| crystal | space group | case | method | remark | result |
|---|---|---|---|---|---|
| monoclinic HfO2 | P21/c, monoclinic | substitutional tungsten impurity at the hafnium site, charge -2, spin 1, about C1 symmetry, nucleus: O with 2 Hf at 2.01 to 2.04 Å and 1 W at 2.05 Å, 2.05 Å from the atom with the most spin | DD-PBE0 on HSE06 geometries | this charge is never the stable one | isotropic ¹⁷O hyperfine coupling a -2.99 MHz; axial ¹⁷O hyperfine coupling b (A∥ = a + 2b) 3.76 MHz; quadrupole coupling eQVzz/h of ¹⁷O 1.87 MHz; net spin on the atom (in its Voronoi cell) 0.096 electrons |
| low quartz (O2Si) | - | substitutional copper impurity at the silicon site, charge -1, spin 1, about C2 symmetry, nucleus: O with 1 Si at 1.59 Å and 1 Cu at 1.82 Å, 1.82 Å from the atom with the most spin, mean of 2 alike | HSE06 | - | isotropic ¹⁷O hyperfine coupling a -32.8 MHz; axial ¹⁷O hyperfine coupling b (A∥ = a + 2b) -17.5 MHz; quadrupole coupling eQVzz/h of ¹⁷O -5.90 MHz; field-gradient asymmetry η 0.57; net spin on the atom (in its Voronoi cell) 0.238 electrons; net s spin on the atom (in its PAW sphere) 0.009 electrons |
| alpha-Al2O3 | - | aluminum vacancy, charge -1, spin 1, about C1 symmetry, nucleus: O with 3 Al at 1.76 to 1.86 Å, 2.82 Å from the atom with the most spin | r2SCAN on HSE06 geometries | in a test radical the isotropic part was over 25% off the all-electron value | isotropic ¹⁷O hyperfine coupling a -3.49 MHz; axial ¹⁷O hyperfine coupling b (A∥ = a + 2b) -4.43 MHz |